crystal; space group; method; remark; ΔH_mix relative to CaN₆ (Fddd) and MgN₆ (Fddd) [meV/atom]
CaMgN₁₂; F222; PET-OMAD-S (machine-learned potential); doubtful: the cell and its end members may not have kept one structure; 16.43